First-principles data

crystal; space group; system; theory; energy of a vacancy of the least electronegative element with the RPA's correction [eV]
Ta4C3N; Pm-3m; v_Ta^{0}; r2SCAN with the RPA's correction; 2.34